{"compound": "16-formula-unit anatase TiO2 cell containing 1 La_Ti and 1 Cl_O", "system": "minimum-energy configuration among those examined, symmetry P1, at zero applied stress, ideal anatase axes ordered a ≤ b", "method": "DFT-LDA", "remark": "not checked against measurements", "lattice constant a [Å]": 3.752, "unit cell parameter b [Å]": 3.756, "unit-cell edge length c [Å]": 10.078, "V_cell/Z [Å^3]": 35.49, "maximum angular distortion of the unit cell from 90° [deg]": 1.7}
{"compound": "the third transition state in the aqueous cleavage of the Ge-O bond of Ge(OH)3-OGe(OH)3 (a cluster model of GeO2) by acid hydrolysis with H3O⁺", "system": "4 further explicit waters, etchant at 1 mol/L, associative path; at this point: H transfer", "method": "ωB97M-V/SMD//B3LYP-D4", "Wiberg bond index of the Ge–O bond to the leaving group": 0.39, "intrinsic atomic orbital partial charge on the central germanium atom [e]": 1.75, "net atomic charge of the leaving O from IAO population analysis [e]": -0.79}
{"compound": "gas-phase ligand exchange Co(acac)2 + Si2H6 → CoH(acac) + CH3C(O)CHC(CH3)OSiH2SiH3", "system": "acac: acetylacetonate", "method": "PW6B95-D3(BJ)//ωB97X-D3(BJ)", "remark": "not checked against measurements", "298 K reaction enthalpy [kJ mol⁻¹]": 155.6}
{"compound": "amorphous In-Zn oxide (In:Zn = 2:1)", "system": "O atom (bonded to 2 In and 2 Zn; 3.64 Å from the defect) at interstitial H (charge -1; as H on metal; nearest metals In at 1.9 Å, In at 2.0 Å, Zn at 2.5 Å, Zn at 2.8 Å and In at 3.0 Å)", "method": "LAK on r²SCAN geometries", "remark": "such values missed their lab check; a learned potential made the glass; usually not the lowest form at this charge", "¹⁷O quadrupole coupling C_Q (eQV_zz/h) [MHz]": -1.78}